formula	system	functional	remark	computed change in the gap between the host-like VBM and CBM on doping [eV]
heavily germanium-doped BP (F-43m, 1.3×10²¹ dopant atoms/cm³ on 3.12% of the phosphorus sites)	periodic dopants in charge state q = 0, undoped lattice parameters from r2SCAN, w/o SOC	TASK on r2SCAN geometries	the same calculation in HSE06 missed its lab check	-0.119
Pb-doped 3C-SiC (F-43m) with 3.12% of the Si sites substituted (1.5×10²¹ cm⁻³)	periodic dopants in charge state q = 0, undoped lattice parameters from r2SCAN, w/o SOC	TASK on r2SCAN geometries	the same calculation in HSE06 missed its lab check	0.016
crystalline InAlP2 (P-4m2) with 6.8×10²⁰ cm⁻³ of Si impurities at 6.25% In-site occupancy	chemically ordered alloy, periodic neutral impurities, r2SCAN lattice of the undoped host, spin-orbit coupling neglected	TASK on r2SCAN geometries	the same calculation in HSE06 missed its lab check; the band edge that is followed isn't the host's outermost in this method	-0.071
Te-site-doped CdTe (F-43m) with 9.0×10²⁰ I atoms per cm³ (6.25% of that sublattice)	neutral dopants in a periodic supercell, lattice constants fixed at the undoped r2SCAN+rVV10 values, without SOC	LAK on r2SCAN geometries	the same calculation in HSE06 missed its lab check	0.006